Simulation summary

wurtzite GaN (space group P63mc), B on Ga's site next to interstitial Ga, charge 0, Cs symmetry by HSE06 at r2SCAN's lattice -> bond length r(B–N) in the defect centre 1.314 Å